Computed values

* Y2Ru2O7 pyrochlore: r²SCAN (remark: not an altermagnet, but too close in energy to one to be ranked) spin polarisation of the current along its most favourable direction 0.00 %, max. AM spin splitting 0.00 eV, mean altermagnetic band splitting 0.000 eV